{"compound": "Mn3ScAl4O12", "space_group": "No. 204", "method": "r2SCAN+U", "magnetic moment [μB/atom]": 0.0}
{"compound": "Ba4CoO5", "space_group": "Cmcm", "method": "r2SCAN+U", "magnetic moment [μB/atom]": 0.0}
{"compound": "K3Tb(PO4)2", "space_group": "No. 11", "method": "r²SCAN", "remark": "4f moments left out", "magnetic moment [μB/atom]": 0.0}
{"compound": "YbAu", "space_group": "Pnma", "method": "r²SCAN", "magnetic moment [μB/atom]": 0.0}
{"compound": "strontium superoxide", "space_group": "No. 140", "method": "r²SCAN", "magnetic moment [μB/atom]": 0.0}
{"compound": "WMo2Si6", "space_group": "I4/mmm", "method": "r²SCAN", "magnetic moment [μB/atom]": 0.0}
{"compound": "Rh3H8", "space_group": "No. 65", "method": "r²SCAN", "magnetic moment [μB/atom]": 0.0}
{"compound": "Na3GeSe3", "space_group": "No. 14", "method": "r2SCAN+rVV10", "magnetic moment [μB/atom]": 0.0}